Calculated properties

DD-RSH-CAM + a hydrogenic model with r2SCAN's band mass gives Ag at an interstitial site in ordered Mg0.125Zn0.875Se (F-43m) (ordered alloy) (remark: a lower state may be missing; less sure for a partly filled d or f shell; this method missed its lab check) a (+1/0) CTL above the VBM of 3.18 eV and a (+1/0) CTL below the CBM of 0.02 eV.

DD-RSH-CAM gives Ar at an interstitial site in zinc-blende ZnSe (F-43m) (remark: the carriers may be the host's own; a lower state may be missing; this method missed its lab check) a (+2/0) CTL above the VBM of 0.91 eV and a (+2/0) CTL below the CBM of 2.17 eV.

DD-r2SCAN gives a Mg–Be defect pair (Mg(B)–Be(B)) in c-BN (ground-state structure at each charge state q) (remark: the pair may not be bound; not checked against measurements) a (-1/-2) CTL above the VBM of 2.21 eV, a rate of change with pressure of ET − EV for the (-1/-2) level of 5 meV/GPa and a rate of change with pressure of EC − ET for the (-1/-2) level of -1 meV/GPa.

G0W0 from r2SCAN + r2SCAN relaxation energies gives Nb incorporated on the Al sublattice in luzonite-type Ga0.75Al0.25As (ordered alloy) (remark: less sure for a partly filled d or f shell; a charge may not be stable; not converged with the cell's size; not checked against measurements) a (+2/+1) CTL above the VBM of 0.25 eV.

DD-r2SCAN gives an O–Si defect pair (O(i)–Si(C)) in 4H-SiC (P63mc) (h configuration on the C sublattice, M(q = +2) = 0 μ_B, M(q = +1) = 1 μ_B, with the q = +1 state metastable) (remark: one charge is never the lowest (negative U)) a (+2/+1) CTL above the VBM of 1.76 eV and a (+2/+1) CTL below the CBM of 1.75 eV.

HSE06 + a hydrogenic model with r2SCAN's band mass gives As on Pb's site in rock-salt PbSe (Fm-3m) (remark: spin-orbit coupling matters here, and is left out; this method missed its lab check) a (+1/0) CTL above the VBM of 0.72 eV and a (+1/0) CTL below the CBM of 0.00 eV.

r2SCAN with HSE06 band edges predicts that S incorporated on the O sublattice in rhombohedral TiBaO3 (R3m) (remark: the host's gap is unsure) has a (+4/+2) CTL above the VBM of 1.32 eV, a (+4/+2) CTL below the CBM of 2.64 eV, a (+2/0) CTL above the VBM of 1.40 eV and a (+2/0) CTL below the CBM of 2.56 eV.

r2SCAN with HSE06 band edges predicts that C at an interstitial site in ordered Mg0.25Zn0.75Se (P-43m) (ordered alloy) (remark: a lower state may be missing; the host's gap may be too narrow) has a (+2/+1) CTL above the VBM of 0.50 eV, a (+2/+1) CTL below the CBM of 2.14 eV, a (+1/0) CTL above the VBM of 1.21 eV, a (+1/0) CTL below the CBM of 1.43 eV, a (0/-1) CTL above the VBM of 2.03 eV and a (0/-1) CTL below the CBM of 0.60 eV.